Calculated properties

| formula | system | theory | remark | result |
|---|---|---|---|---|
| bare W(110) surface | surface W atom (bonded to H and 10 W; level with the adsorbate-free surface's top heavy atom; one of 2 alike) beside intact adsorbed Sn(NMe2)4, adsorbed at a surface density of 0.88 × 10¹⁴ per cm² | PBEsol ΔSCF on r²SCAN+rVV10 geometries | its lab check passed, but had no case like this; at best metastable, as a reacted form is lower | core-level W 4f7/2 binding energy (from the Fermi level, calibrated to one measured line) 31.18 eV; core-level W 4f7/2 binding-energy shift (relative to the substrate's own line) -0.21 eV |
| hydroxylated α-cristobalite SiO2(101) (single silanols, 4.9 OH/nm²) | W atom (in F4W; bonded to 4 F, and to 2 O of the surface) of the adsorbed product of the step O-H* + O-WF5* → (O)2WF4* + HF (earlier: WF6 binds at O-H and loses F as HF), adsorbed at a surface density of 0.61 × 10¹⁴ per cm² | HSE06 ΔSCF on r²SCAN+rVV10 geometries | its lab check passed, but had no case like this; its calibration, in a metal, may not carry over; the product may have lower forms; less sure, as electrons probably drifted into a level that the hole pulls down; functionals disagree widely; less sure for a transition metal in a compound | core-level W 4f7/2 binding energy (from the vacuum level of the adsorbate-free surface, calibrated to one measured line) 44.15 eV |